Ti3Hf (P63/mmc) by PBEsol → near-Fermi-level density of states (DOS, window half-width ≈ 0.4 eV) 1.249 states/eV per atom, highest Gamma-point phonon wavenumber of the calculated cell 236.1 1/cm